Calculated properties

| Compound | Space group | Functional | Remark | Excess enthalpy over a mechanical mixture of Cmcm TaGa and Cmcm VGa [meV/atom] |
|---|---|---|---|---|
| TaVGa$_{2}$ | Pm | optPBE-vdW | doubtful: the cell and its end members may not have kept one structure | 76.06 |